Task: estimate the HSE06+D3 result for trigonal CdGe2I6 (P-31m).
Answer: net magnetic moment μ 0.0 μ_B/atom

Q: What does DFT (r2SCAN) give for monoclinic Y6Te2S (P21/c)?
A: The net magnetic moment μ is 0.0 μ_B/atom.